DFT results

a-InGaZnO4, Zn atom (bonded to 5 O; 2.66 Å from the defect) at interstitial H (charge +1; as a hydroxyl; nearest metals Ga at 2.5 Å, Zn at 2.6 Å, Zn at 2.7 Å, In at 2.7 Å and Zn at 3.1 Å) by LAK on r2SCAN geometries (remark: such values missed their lab check; a learned potential made the glass) => ⁶⁷Zn quadrupole coupling constant (C_Q) 13.9 MHz